Relaxed structures from a DFT study of these cases:
- a regular Si-Si bond with added 2 H near the interface of Si4O5N2 on Si(001)
- a regular Si-Si bond near the interface of Si4O5N2 on Si(001)

They can include metastable forms and reference structures, such as a clean host or a free molecule. Learned potentials proposed many of the starting structures, and made any amorphous part.

A periodic cell (H8N22O54Si154), relaxed in r2SCAN:
238
Lattice="11.5491 0 0 0 11.5491 0 -0.5436 -0.5228 28.8671" pbc="T T T"
O 10.883 7.267 0.143
O 0.388 11.313 0.283
O 3.29 11.326 0.322
Si 10.297 11.398 0.504
Si 9.205 3.782 0.582
O 5.229 6.041 0.603
Si 4.573 7.523 0.648
Si 4.931 11.245 0.606
Si 2.227 3.557 0.694
Si 9.446 7.432 0.99
Si 2.275 7.569 1.013
Si 1.829 11.329 1.12
Si 4.813 3.407 1.204
Si 9.59 1.765 1.831
O 5.545 8.094 1.828
Si 9.547 9.562 1.96
Si 5.568 1.45 2.065
H 3.596 3.529 2.106
Si 5.548 5.363 2.102
Si 1.834 5.528 2.061
Si 1.833 1.788 2.238
Si 9.4 5.495 2.208
Si 5.52 9.677 2.3
Si 1.825 9.405 2.379
Si 7.614 1.712 3.265
Si 11.37 1.835 3.429
Si 11.421 5.553 3.423
Si 7.614 9.655 3.394
Si 3.686 5.632 3.549
Si 7.458 5.625 3.459
Si 11.341 9.441 3.512
Si 3.735 1.681 3.599
Si 3.684 9.568 3.757
Si 7.51 3.645 4.741
Si 7.517 7.629 4.732
Si 7.592 -0.067 4.828
Si 11.359 7.49 4.817
Si 11.37 11.43 4.793
Si 3.723 3.679 4.88
Si 11.391 3.696 4.857
Si 3.7 7.543 4.927
Si 3.663 11.446 5.067
Si 9.487 -0.112 6.203
Si 1.771 3.683 6.219
Si 5.649 3.668 6.211
Si 9.43 3.698 6.166
Si 1.728 7.543 6.209
Si 9.422 7.541 6.157
Si 5.656 7.565 6.209
Si 5.674 11.418 6.237
Si 1.679 -0.113 6.257
Si 9.426 5.627 7.545
Si 9.456 9.482 7.53
Si 1.734 1.787 7.608
Si 5.636 1.767 7.596
Si 9.465 1.792 7.575
Si 1.755 5.623 7.576
Si 5.656 5.622 7.555
Si 1.712 9.484 7.55
Si 5.637 9.484 7.576
Si 3.687 1.754 8.921
Si 7.546 1.761 8.947
Si 3.705 5.633 8.918
Si 11.364 5.629 8.927
Si 3.657 9.497 8.879
Si 7.553 9.491 8.93
Si 11.366 9.495 8.921
Si 11.376 1.784 8.96
Si 7.54 5.628 8.953
Si -0.167 -0.151 10.322
Si 3.666 -0.164 10.287
Si 7.534 -0.154 10.33
Si -0.168 3.698 10.298
Si 3.691 3.678 10.262
Si 7.529 3.682 10.281
Si -0.164 7.587 10.275
Si 3.667 7.597 10.258
Si 7.54 7.579 10.289
Si 9.444 3.647 11.622
Si 1.778 3.662 11.638
Si 5.603 3.687 11.632
Si 9.473 7.606 11.633
Si 5.589 7.661 11.614
Si 1.772 -0.165 11.693
Si 5.571 -0.156 11.667
Si 9.464 -0.147 11.691
Si 1.754 7.562 11.659
Si 9.487 5.615 12.847
Si 5.541 5.697 12.851
Si 5.567 1.761 13.021
Si 1.761 5.589 12.965
Si 1.752 1.761 13.063
Si 9.448 1.767 13.063
Si 1.808 9.466 13.083
Si 5.62 9.526 13.114
Si 9.455 9.498 13.077
Si 7.52 5.777 14.044
Si -0.208 5.439 14.252
Si 3.697 5.676 14.313
Si -0.179 1.714 14.445
Si 7.484 1.728 14.386
Si 3.677 1.817 14.441
Si -0.148 9.424 14.404
Si 3.716 9.463 14.53
Si 7.561 9.628 14.517
Si 7.329 3.862 15.288
Si -0.123 7.366 15.529
Si 7.531 7.552 15.591
Si -0.184 -0.23 15.814
Si 3.736 -0.097 15.819
Si -0.261 3.615 15.84
Si 3.612 3.811 15.752
Si 3.733 7.477 15.875
Si 7.624 -0.011 16.061
Si 9.067 3.859 16.75
Si 5.623 4.449 16.801
Si 9.488 7.083 16.774
Si 5.779 6.802 16.946
Si 1.684 6.88 16.931
Si 1.747 0.177 17.029
H 1.733 1.676 17.047
Si 1.703 4.373 17.07
Si 5.581 -0.039 17.311
N 9.285 5.428 17.413
Si 9.682 -0.033 17.485
O 8.303 2.761 17.783
O 1.365 7.842 18.233
O 5.359 10.11 18.207
O 6.041 3.958 18.349
N 5.652 1.345 18.433
N 9.773 7.632 18.413
O 6.275 6.977 18.506
O 9.48 10.234 18.462
O 10.234 1.121 18.55
Si 6.901 2.604 18.61
O 1.979 3.709 18.556
Si 9.697 6.005 18.948
Si 1.838 -0.055 19.363
Si 9.385 8.934 19.418
O 11.127 5.438 19.462
Si 4.422 9.938 19.548
N 3.555 -0.105 19.613
O 3.411 8.664 19.565
Si 1.802 8.37 19.69
Si 4.537 1.318 19.791
Si 7.13 7.065 19.882
N 1.039 1.484 19.961
Si 1.918 3.035 20.035
N 7.794 8.668 20.004
Si 10.862 1.32 20.054
O 7.4 2.331 20.117
N 8.477 5.926 20.122
N 1.179 9.987 20.053
N 3.48 2.519 20.573
O 1.349 7.098 20.683
O 7.56 -0.292 20.788
Si 0.437 5.697 20.821
O 10.365 9.017 20.762
O 5.409 9.709 20.808
O 10.601 -0.012 20.924
O 10.146 2.497 20.921
H 6.137 6.84 20.932
O 1.318 4.29 20.979
Si 7.014 9.755 21.053
Si 7.046 1.188 21.235
Si -0.109 10.183 21.18
N 5.366 1.152 21.344
Si 9.001 5.652 21.731
N 10.738 5.863 22.03
H 2.898 0.509 22.085
Si 3.875 1.601 22.07
O 8.605 4.162 22.226
Si 9.241 2.68 22.28
O 7.99 1.65 22.464
O 8.087 6.713 22.551
O 7.315 9.294 22.59
O 0.537 10.341 22.669
O 5.623 7.464 23.345
Si 7.216 7.842 23.303
O 3.945 2.035 23.641
O 10.146 2.477 23.597
Si 10.948 6.144 23.722
H 1.17 4.633 23.757
O 10.801 7.732 24.074
H 7.026 4.476 24.25
Si 0.987 10.876 24.158
N 0.83 5.406 24.315
O 3.184 8.121 24.308
O 2.488 -0.069 24.368
O 9.616 5.541 24.449
O 0.02 0.54 24.591
Si 4.668 7.548 24.647
Si 3.573 1.022 24.902
N 7.831 7.798 24.902
Si 10.476 1.662 24.952
N 7.028 5.087 25.055
N 0.847 9.484 25.136
O 4.516 6.068 25.341
Si 8.356 6.132 25.284
Si 10.879 8.747 25.345
O 4.897 0.226 25.389
O 9.762 9.908 25.443
Si 2.153 8.476 25.533
O 9.194 0.916 25.608
N 5.351 8.625 25.8
O 11.036 2.732 26.014
Si 1.325 5.495 25.972
Si 7.033 8.848 26.023
N 7.245 10.568 26.033
O 3.066 1.943 26.127
Si 5.683 5.215 26.098
O 1.763 7.041 26.18
H 7.647 2.981 26.301
Si 8.878 11.012 26.252
O 2.488 4.448 26.404
Si 5.863 -0.127 26.661
N 5.155 3.688 26.723
O 10.854 7.899 26.717
O 2.917 9.329 26.662
N 8.832 6.154 26.917
Si 3.473 3.277 26.992
N -0.04 5.218 27.013
Si 4.416 9.056 27.161
Si 6.578 2.815 27.274
O 6.254 1.235 27.434
Si -0.473 3.585 27.384
O 6.268 6.055 27.367
Si 10.428 6.491 27.407
O 7.43 8.391 27.539
O 9.199 11.018 27.846
Si 7.597 6.805 27.928
N 5.058 10.476 27.872
O 9.677 3.511 28.192
O 4.361 7.835 28.192
O 0.619 2.879 28.328
H 1.198 7.287 28.529
N 3.224 3.004 28.675
O 7.152 3.273 28.753

A periodic cell (H8N22O54Si154, charge +2), relaxed in r2SCAN:
238
Lattice="11.5491 0 0 0 11.5491 0 -0.5436 -0.5228 28.8671" pbc="T T T"
O 10.919 7.243 0.139
O 0.388 11.322 0.309
H 6.409 3.978 0.368
O 3.308 11.288 0.357
Si 9.29 3.766 0.453
Si 4.436 7.401 0.55
Si 10.29 11.39 0.501
Si 2.267 3.517 0.593
Si 4.935 11.21 0.638
Si 5.221 3.233 0.726
O 5.1 5.896 0.783
Si 2.163 7.567 0.938
Si 9.475 7.421 0.971
Si 1.831 11.326 1.128
Si 9.55 1.769 1.783
O 5.391 7.865 1.928
Si 9.552 9.541 1.944
Si 1.8 5.496 1.974
Si 9.357 5.465 2.138
Si 5.498 1.506 2.176
Si 1.836 1.825 2.197
Si 5.513 6.107 2.408
Si 1.803 9.389 2.368
Si 5.505 9.568 2.373
Si 7.611 1.728 3.273
Si 11.345 1.861 3.383
Si 11.384 5.518 3.38
Si 7.627 9.591 3.393
Si 7.514 5.635 3.517
Si 11.324 9.43 3.512
Si 3.662 1.751 3.631
Si 3.566 5.612 3.587
Si 3.639 9.531 3.774
Si 7.56 -0.088 4.801
Si 7.483 3.636 4.765
Si 11.371 3.692 4.846
Si 11.339 7.467 4.794
Si 7.534 7.629 4.808
Si 11.359 11.442 4.757
Si 3.697 3.697 4.938
Si 3.638 7.535 4.991
Si 3.634 11.454 5.04
Si 1.653 -0.109 6.242
Si 9.469 -0.113 6.172
Si 1.728 3.689 6.24
Si 5.635 3.676 6.242
Si 9.418 3.701 6.17
Si 1.665 7.534 6.245
Si 5.63 7.548 6.229
Si 9.445 7.533 6.196
Si 5.646 11.419 6.22
Si 9.451 9.497 7.529
Si 1.715 1.781 7.61
Si 5.615 1.757 7.6
Si 9.444 1.783 7.563
Si 1.725 5.618 7.607
Si 5.64 5.62 7.588
Si 9.418 5.616 7.569
Si 1.685 9.495 7.554
Si 5.606 9.489 7.573
Si 3.667 1.75 8.925
Si 7.53 1.755 8.945
Si 3.683 5.63 8.937
Si 3.632 9.496 8.882
Si 7.536 9.492 8.92
Si 11.348 9.503 8.935
Si 11.353 1.778 8.958
Si 7.531 5.625 8.972
Si 11.344 5.623 8.958
Si 3.648 -0.167 10.293
Si 7.518 -0.158 10.329
Si -0.182 -0.148 10.333
Si -0.185 3.685 10.311
Si 3.676 3.67 10.272
Si 7.515 3.673 10.287
Si -0.181 7.591 10.286
Si 3.65 7.597 10.266
Si 7.527 7.585 10.291
Si 9.428 3.638 11.631
Si 1.764 3.653 11.647
Si 5.59 3.681 11.638
Si 9.457 7.609 11.641
Si 5.576 7.663 11.617
Si 1.758 -0.166 11.701
Si 5.557 -0.16 11.669
Si 9.446 -0.15 11.697
Si 1.74 7.562 11.667
Si 9.474 5.613 12.848
Si 5.529 5.695 12.851
Si 5.556 1.756 13.026
Si 1.748 5.585 12.968
Si 1.743 1.756 13.074
Si 9.435 1.761 13.071
Si 1.797 9.464 13.089
Si 5.609 9.524 13.118
Si 9.442 9.496 13.084
Si 7.508 5.777 14.046
Si -0.22 5.435 14.254
Si 3.687 5.673 14.313
Si 7.472 1.723 14.391
Si 3.67 1.812 14.449
Si -0.158 9.421 14.407
Si -0.188 1.708 14.451
Si 3.707 9.461 14.534
Si 7.55 9.627 14.522
Si 7.319 3.859 15.288
Si -0.13 7.362 15.529
Si 7.521 7.55 15.595
Si -0.187 -0.236 15.817
Si 3.733 -0.102 15.825
Si -0.268 3.612 15.842
Si 3.606 3.809 15.753
Si 3.726 7.474 15.877
Si 7.62 -0.016 16.064
Si 9.061 3.856 16.748
Si 5.617 4.447 16.804
Si 9.481 7.081 16.773
Si 1.677 6.88 16.933
Si 1.744 0.173 17.032
H 1.727 1.672 17.044
Si 5.771 6.8 16.952
Si 1.698 4.372 17.072
Si 5.581 -0.046 17.316
N 9.277 5.426 17.409
Si 9.681 -0.039 17.484
O 8.3 2.754 17.777
O 1.364 7.849 18.23
O 5.365 10.107 18.214
O 6.039 3.955 18.349
N 5.653 1.342 18.43
N 9.773 7.628 18.412
O 10.239 1.115 18.543
O 6.269 6.972 18.512
O 9.477 10.23 18.462
Si 6.9 2.602 18.608
O 1.981 3.707 18.554
Si 9.698 6.001 18.943
Si 1.842 -0.059 19.367
Si 9.386 8.93 19.417
O 11.129 5.43 19.451
N 3.559 -0.109 19.617
O 3.415 8.661 19.568
Si 4.427 9.934 19.555
Si 1.807 8.371 19.689
Si 4.541 1.314 19.787
Si 7.13 7.06 19.883
Si 10.867 1.318 20.045
N 1.045 1.483 19.96
Si 1.923 3.032 20.032
N 7.797 8.66 20.007
O 7.4 2.332 20.116
N 8.481 5.922 20.124
N 1.185 9.986 20.065
N 3.486 2.518 20.574
O 1.355 7.094 20.678
O 7.567 -0.296 20.784
Si 0.448 5.693 20.802
O 10.364 9.016 20.764
O 5.414 9.703 20.818
O 10.608 -0.007 20.93
O 10.144 2.501 20.899
H 6.149 6.833 20.945
O 1.327 4.29 20.978
Si 7.021 9.753 21.05
Si 7.049 1.184 21.228
Si -0.11 10.182 21.18
N 5.37 1.142 21.341
Si 9.014 5.642 21.723
N 10.751 5.863 22.018
H 2.889 0.522 22.094
Si 3.884 1.597 22.062
O 8.623 4.16 22.241
Si 9.245 2.67 22.259
O 7.992 1.648 22.46
O 8.113 6.691 22.58
O 7.34 9.295 22.592
O 0.52 10.334 22.686
Si 7.251 7.844 23.297
O 5.656 7.468 23.359
O 3.983 2.006 23.649
O 10.166 2.443 23.565
H 1.311 4.749 23.665
Si 10.98 6.15 23.695
O 10.832 7.737 24.066
H 7.03 4.517 24.247
Si 1.001 10.871 24.155
N 0.877 5.423 24.283
O 3.225 8.158 24.328
O 2.516 -0.106 24.366
O 9.676 5.54 24.468
O 0.068 0.55 24.628
Si 4.701 7.565 24.65
Si 3.594 0.988 24.886
Si 10.488 1.653 24.925
N 7.857 7.788 24.909
N 7.086 5.051 25.106
N 0.877 9.49 25.163
Si 8.406 6.127 25.279
Si 10.91 8.739 25.341
O 4.898 0.189 25.432
O 4.56 6.087 25.357
O 9.778 9.887 25.448
Si 2.188 8.494 25.549
O 9.22 0.894 25.599
H 7.389 2.54 25.728
N 5.384 8.616 25.833
Si 1.378 5.518 25.924
O 10.969 2.761 25.992
Si 7.071 8.839 26.031
O 3.077 1.921 26.114
Si 5.719 5.225 26.106
N 7.261 10.565 26.068
O 1.826 7.046 26.186
Si 8.905 10.999 26.245
O 2.545 4.471 26.383
Si 5.867 -0.157 26.695
N 5.18 3.672 26.652
O 10.885 7.884 26.713
O 2.949 9.277 26.739
Si 3.503 3.271 26.908
N 8.866 6.127 26.922
Si 6.63 2.714 26.955
N 0.04 5.232 26.986
Si 4.46 9.02 27.195
Si -0.336 3.593 27.336
O 6.276 6.011 27.431
Si 10.467 6.472 27.394
O 6.169 1.237 27.494
O 7.457 8.365 27.545
O 9.222 11.014 27.842
Si 7.629 6.778 27.923
N 5.088 10.438 27.93
O 0.852 2.812 28.106
O 7.572 3.276 28.171
O 4.474 7.804 28.271
O 10.049 3.586 28.436
H 1.141 7.344 28.451
N 3.308 2.956 28.656

A periodic cell (H8N22O54Si154, charge +2), relaxed in r2SCAN:
238
Lattice="11.5491 0 0 0 11.5491 0 -0.5436 -0.5228 28.8671" pbc="T T T"
H 6.456 3.599 0.243
O 10.903 7.26 0.175
O 0.37 11.343 0.345
O 3.282 11.32 0.356
Si 9.281 3.795 0.462
Si 10.271 11.404 0.512
Si 2.295 3.549 0.601
Si 4.928 11.252 0.621
O 5.148 6.003 0.689
Si 4.563 7.512 0.676
Si 5.222 3.382 0.962
Si 9.448 7.422 0.989
Si 2.257 7.586 1.016
Si 1.825 11.351 1.137
Si 9.52 1.784 1.81
O 5.547 8.095 1.842
Si 1.766 5.514 2.011
Si 9.517 9.554 1.972
Si 5.495 1.464 2.136
Si 1.835 1.852 2.228
Si 5.391 5.3 2.196
Si 9.281 5.47 2.178
Si 5.507 9.67 2.32
Si 1.791 9.406 2.4
Si 7.57 1.718 3.283
Si 11.334 1.875 3.387
Si 11.334 5.527 3.373
Si 7.594 9.657 3.414
Si 7.364 5.611 3.47
Si 11.303 9.459 3.517
Si 3.693 1.731 3.621
Si 3.548 5.598 3.573
Si 3.65 9.571 3.762
Si 7.479 7.622 4.738
Si 7.571 -0.062 4.845
Si 7.477 3.647 4.765
Si 11.322 7.476 4.794
Si 11.343 11.456 4.785
Si 3.668 3.689 4.937
Si 11.348 3.707 4.86
Si 3.65 7.536 4.932
Si 3.624 -0.091 5.066
Si 9.39 7.542 6.148
Si 9.463 -0.095 6.208
Si 1.713 3.684 6.243
Si 5.617 3.675 6.231
Si 9.397 3.701 6.177
Si 1.679 7.545 6.206
Si 5.614 7.562 6.206
Si 5.64 11.434 6.237
Si 1.641 -0.101 6.26
Si 9.404 5.634 7.548
Si 9.435 9.486 7.522
Si 1.698 1.788 7.628
Si 5.601 1.774 7.612
Si 9.44 1.801 7.589
Si 1.72 5.63 7.588
Si 5.621 5.63 7.567
Si 1.681 9.486 7.552
Si 5.597 9.491 7.569
Si 3.655 1.759 8.935
Si 3.673 5.642 8.925
Si 11.332 5.642 8.937
Si 3.627 9.502 8.882
Si 7.522 9.499 8.917
Si 11.334 9.501 8.923
Si 7.517 1.767 8.954
Si 11.343 1.786 8.976
Si 7.516 5.64 8.953
Si -0.188 -0.15 10.328
Si 3.642 -0.16 10.296
Si 7.51 -0.15 10.327
Si -0.188 3.707 10.303
Si 3.663 3.688 10.269
Si 7.505 3.694 10.28
Si -0.184 7.594 10.28
Si 3.643 7.602 10.262
Si 7.517 7.59 10.283
Si 1.754 3.671 11.649
Si 5.581 3.696 11.636
Si 9.421 3.655 11.625
Si 9.448 7.619 11.635
Si 5.57 7.67 11.618
Si 1.747 -0.162 11.704
Si 5.552 -0.153 11.673
Si 9.44 -0.145 11.691
Si 1.733 7.574 11.667
Si 9.471 5.625 12.844
Si 5.518 5.705 12.853
Si 5.551 1.772 13.022
Si 1.746 5.603 12.968
Si 1.737 1.766 13.067
Si 9.434 1.769 13.059
Si 1.795 9.472 13.094
Si 5.604 9.532 13.118
Si 9.438 9.504 13.08
Si 7.505 5.786 14.053
Si -0.224 5.45 14.261
Si 3.68 5.687 14.326
Si 7.473 1.733 14.394
Si -0.167 9.432 14.415
Si -0.195 1.718 14.454
Si 3.662 1.821 14.452
Si 3.704 9.472 14.543
Si 7.547 9.635 14.526
Si 7.315 3.869 15.29
Si -0.127 7.373 15.537
Si 7.521 7.56 15.597
Si -0.186 -0.225 15.821
Si 3.727 -0.091 15.832
Si -0.264 3.624 15.839
Si 3.604 3.817 15.755
Si 3.729 7.488 15.889
Si 7.617 -0.006 16.067
Si 9.058 3.866 16.763
Si 5.617 4.457 16.815
Si 9.482 7.088 16.792
H 1.715 1.678 17.047
Si 5.777 6.812 16.969
Si 1.676 6.894 16.953
Si 1.741 0.179 17.051
Si 1.701 4.38 17.089
Si 5.575 -0.033 17.331
N 9.285 5.432 17.42
Si 9.684 -0.027 17.504
O 8.295 2.763 17.779
O 1.359 7.864 18.243
O 5.36 10.114 18.214
N 5.648 1.352 18.44
O 6.041 3.962 18.352
N 9.773 7.637 18.421
O 6.29 6.974 18.518
O 9.48 10.235 18.465
O 10.238 1.134 18.551
Si 6.898 2.605 18.623
O 1.983 3.703 18.559
Si 9.703 6.01 18.964
Si 1.843 -0.053 19.393
Si 9.388 8.939 19.435
O 11.139 5.446 19.462
N 3.561 -0.102 19.622
O 3.414 8.669 19.566
Si 4.428 9.94 19.565
Si 1.806 8.38 19.708
Si 4.54 1.322 19.811
Si 7.14 7.065 19.905
N 1.044 1.488 19.969
Si 1.926 3.037 20.048
N 7.798 8.669 20.017
Si 10.865 1.329 20.062
O 7.406 2.331 20.122
N 8.49 5.927 20.139
N 1.187 9.994 20.084
N 3.487 2.524 20.588
O 1.36 7.101 20.687
O 7.564 -0.29 20.794
Si 0.45 5.701 20.827
O 10.371 9.023 20.773
O 5.417 9.708 20.82
O 10.594 -0.008 20.918
O 10.151 2.508 20.923
H 6.143 6.835 20.95
O 1.329 4.295 20.981
Si 7.022 9.758 21.071
Si 7.054 1.19 21.246
Si -0.111 10.196 21.203
N 5.373 1.156 21.356
Si 9.022 5.651 21.749
N 10.761 5.863 22.043
H 2.904 0.521 22.102
Si 3.888 1.607 22.093
O 8.622 4.165 22.245
Si 9.252 2.68 22.289
O 8 1.653 22.47
O 8.113 6.713 22.569
O 7.34 9.298 22.605
O 0.512 10.381 22.698
Si 7.247 7.846 23.32
O 5.654 7.472 23.36
O 10.165 2.458 23.597
O 3.968 2.03 23.667
H 1.286 4.697 23.735
Si 10.988 6.137 23.735
O 10.836 7.722 24.1
Si 0.99 10.9 24.186
H 7.047 4.487 24.281
N 0.881 5.411 24.326
O 3.217 8.148 24.315
O 2.5 -0.065 24.381
O 9.659 5.53 24.467
O 0.054 0.573 24.667
Si 4.693 7.558 24.655
Si 3.588 1.016 24.923
N 7.859 7.784 24.922
Si 10.468 1.67 24.97
N 7.078 5.063 25.111
N 0.867 9.496 25.154
O 4.551 6.075 25.344
Si 8.402 6.122 25.302
O 4.901 0.202 25.417
Si 10.909 8.742 25.365
Si 2.188 8.508 25.539
O 9.781 9.892 25.456
O 9.198 0.894 25.612
H 7.382 2.599 25.714
N 5.375 8.612 25.832
O 10.92 2.78 26.046
Si 1.4 5.525 25.973
Si 7.057 8.829 26.041
N 7.258 10.547 26.05
Si 5.705 5.222 26.114
O 3.089 1.935 26.161
O 1.823 7.068 26.195
Si 8.89 10.994 26.252
O 2.553 4.472 26.436
Si 5.876 -0.155 26.678
N 5.185 3.672 26.667
O 10.887 7.905 26.749
O 2.946 9.352 26.68
N 8.874 6.136 26.94
Si 6.638 2.719 26.958
Si 3.519 3.274 26.999
N 0.046 5.25 27.025
Si 4.434 9.037 27.187
O 6.264 1.212 27.45
Si -0.33 3.613 27.384
O 6.273 6.042 27.41
Si 10.47 6.49 27.43
O 7.458 8.374 27.557
Si 7.621 6.786 27.931
N 5.077 10.456 27.913
O 9.211 11.01 27.851
O 0.871 2.821 28.121
O 7.633 3.305 28.128
O 4.35 7.807 28.212
O 10.095 3.611 28.531
H 1.201 7.329 28.529
N 3.327 2.993 28.734

A periodic cell (H8N22O54Si154), relaxed in r2SCAN:
238
Lattice="11.5491 0 0 0 11.5491 0 -0.5436 -0.5228 28.8671" pbc="T T T"
H 6.451 3.594 0.227
O 10.91 7.257 0.162
O 0.383 11.34 0.304
O 3.292 11.312 0.313
Si 9.295 3.787 0.472
Si 10.288 11.394 0.509
Si 2.301 3.552 0.608
Si 4.932 11.239 0.62
O 5.156 6.001 0.668
Si 4.565 7.507 0.671
Si 5.228 3.377 0.965
Si 9.459 7.42 0.992
Si 2.264 7.584 1.015
Si 1.838 11.347 1.116
Si 9.537 1.773 1.793
O 5.553 8.086 1.831
Si 1.777 5.511 1.995
Si 9.537 9.554 1.957
Si 5.498 1.453 2.115
Si 1.851 1.837 2.2
Si 5.399 5.297 2.181
Si 9.29 5.466 2.17
Si 5.515 9.668 2.298
Si 1.805 9.419 2.378
Si 7.577 1.713 3.266
Si 11.351 1.866 3.376
Si 11.348 5.528 3.369
Si 7.604 9.65 3.393
Si 7.369 5.612 3.459
Si 11.323 9.446 3.509
Si 3.701 1.73 3.612
Si 3.561 5.607 3.564
Si 3.668 9.573 3.747
Si 7.484 3.641 4.745
Si 7.487 7.619 4.724
Si 7.577 -0.067 4.822
Si 11.36 3.699 4.839
Si 11.327 7.474 4.784
Si 11.353 11.453 4.762
Si 3.679 3.689 4.914
Si 3.655 7.544 4.915
Si 3.629 -0.087 5.046
Si 9.399 7.534 6.14
Si 1.651 -0.108 6.245
Si 9.475 -0.103 6.188
Si 1.723 3.681 6.23
Si 5.625 3.673 6.218
Si 9.406 3.696 6.162
Si 1.687 7.539 6.198
Si 5.62 7.56 6.194
Si 5.645 11.428 6.219
Si 9.408 5.627 7.54
Si 1.68 9.485 7.537
Si 9.44 9.483 7.51
Si 1.704 1.783 7.611
Si 5.611 1.767 7.595
Si 9.446 1.792 7.573
Si 1.726 5.626 7.577
Si 5.634 5.627 7.555
Si 5.602 9.487 7.555
Si 3.663 1.755 8.919
Si 7.525 1.762 8.943
Si 3.682 5.635 8.915
Si 7.522 5.631 8.949
Si 11.341 5.632 8.929
Si 3.629 9.498 8.867
Si 7.529 9.494 8.907
Si 11.341 9.495 8.916
Si 11.351 1.781 8.965
Si -0.187 -0.155 10.323
Si 3.645 -0.166 10.283
Si 7.515 -0.157 10.321
Si -0.185 3.699 10.3
Si 3.673 3.679 10.26
Si 7.513 3.684 10.278
Si -0.183 7.59 10.274
Si 3.648 7.6 10.253
Si 7.524 7.586 10.279
Si 9.427 3.648 11.623
Si 1.763 3.662 11.639
Si 5.588 3.688 11.63
Si 9.454 7.61 11.631
Si 5.574 7.664 11.607
Si 1.755 -0.167 11.692
Si 5.554 -0.158 11.662
Si 9.444 -0.15 11.69
Si 1.739 7.564 11.658
Si 9.474 5.618 12.847
Si 5.531 5.7 12.848
Si 5.556 1.761 13.019
Si 1.751 5.591 12.965
Si 1.741 1.76 13.063
Si 9.436 1.765 13.062
Si 1.797 9.466 13.085
Si 5.609 9.526 13.113
Si 9.443 9.497 13.079
Si 7.509 5.78 14.046
Si -0.218 5.442 14.253
Si 3.689 5.678 14.313
Si -0.188 1.713 14.445
Si 7.473 1.729 14.387
Si 3.669 1.815 14.442
Si -0.158 9.424 14.405
Si 3.709 9.462 14.532
Si 7.551 9.627 14.519
Si 7.325 3.864 15.291
Si -0.125 7.367 15.532
Si 7.527 7.552 15.598
Si -0.185 -0.231 15.816
Si 3.734 -0.098 15.823
Si -0.265 3.616 15.84
Si 3.609 3.812 15.752
Si 3.732 7.477 15.881
Si 7.621 -0.012 16.063
Si 9.066 3.861 16.751
Si 5.621 4.448 16.806
Si 9.488 7.085 16.779
Si 1.683 6.882 16.937
Si 1.747 0.172 17.035
Si 5.78 6.8 16.957
H 1.73 1.671 17.054
Si 1.703 4.373 17.074
Si 5.582 -0.041 17.316
N 9.289 5.429 17.418
Si 9.684 -0.033 17.487
O 8.303 2.761 17.783
O 1.371 7.848 18.238
O 5.366 10.109 18.213
N 5.655 1.343 18.437
O 6.04 3.955 18.353
N 9.783 7.632 18.418
O 10.241 1.124 18.547
O 6.288 6.968 18.516
O 9.487 10.234 18.467
Si 6.903 2.602 18.613
O 1.987 3.703 18.556
Si 9.711 6.005 18.951
Si 1.847 -0.06 19.372
Si 9.396 8.934 19.424
O 11.143 5.438 19.462
N 3.565 -0.108 19.622
O 3.421 8.663 19.571
Si 4.434 9.935 19.558
Si 1.812 8.371 19.697
Si 4.546 1.315 19.8
Si 7.147 7.058 19.891
N 1.049 1.482 19.963
Si 1.931 3.031 20.036
N 7.806 8.663 20.01
Si 10.871 1.322 20.05
O 7.407 2.329 20.118
N 8.498 5.922 20.132
N 1.192 9.986 20.073
N 3.491 2.517 20.581
O 1.367 7.094 20.686
O 7.569 -0.296 20.79
Si 0.457 5.693 20.821
O 10.375 9.019 20.771
O 5.422 9.703 20.816
O 10.604 -0.011 20.917
O 10.156 2.499 20.918
H 6.157 6.83 20.944
O 1.336 4.288 20.98
Si 7.028 9.75 21.061
Si 7.056 1.185 21.237
Si -0.103 10.19 21.193
N 5.377 1.148 21.351
Si 9.029 5.646 21.739
N 10.767 5.856 22.037
H 2.907 0.513 22.095
Si 3.889 1.599 22.082
O 8.629 4.159 22.237
Si 9.256 2.674 22.282
O 8.002 1.649 22.463
O 8.121 6.708 22.561
O 7.347 9.291 22.596
O 0.526 10.375 22.688
O 5.661 7.466 23.35
Si 7.255 7.839 23.312
O 10.165 2.453 23.592
O 3.97 2.027 23.655
H 1.278 4.679 23.729
Si 10.993 6.133 23.728
O 10.846 7.719 24.087
Si 1 10.896 24.177
H 7.064 4.473 24.277
N 0.887 5.407 24.314
O 3.227 8.141 24.299
O 2.508 -0.065 24.375
O 9.664 5.528 24.457
O 0.06 0.569 24.648
Si 4.702 7.552 24.649
Si 3.597 1.017 24.919
N 7.868 7.781 24.911
Si 10.476 1.666 24.967
N 7.083 5.063 25.096
N 0.877 9.491 25.141
O 4.559 6.068 25.331
Si 8.408 6.119 25.298
O 4.912 0.203 25.403
Si 10.918 8.738 25.356
O 9.791 9.89 25.442
Si 2.198 8.502 25.526
O 9.208 0.886 25.605
H 7.389 2.61 25.721
N 5.382 8.606 25.82
O 10.938 2.775 26.036
Si 1.406 5.517 25.965
Si 7.064 8.825 26.033
N 7.265 10.542 26.032
Si 5.714 5.215 26.107
O 3.098 1.936 26.151
O 1.829 7.063 26.174
Si 8.897 10.986 26.25
O 2.563 4.466 26.417
Si 5.883 -0.162 26.672
N 5.193 3.668 26.659
O 10.896 7.897 26.733
O 2.959 9.348 26.66
N 8.883 6.136 26.93
Si 6.647 2.72 26.969
Si 3.525 3.272 27.007
N 0.052 5.245 27.01
Si 4.444 9.032 27.183
O 6.278 1.205 27.436
Si -0.319 3.607 27.382
O 6.287 6.044 27.392
Si 10.479 6.484 27.425
O 7.469 8.37 27.544
O 9.214 10.996 27.842
Si 7.633 6.783 27.933
N 5.088 10.45 27.898
O 0.884 2.822 28.112
O 7.645 3.303 28.129
O 4.354 7.796 28.195
O 10.096 3.612 28.511
H 1.216 7.317 28.521
N 3.333 2.995 28.727
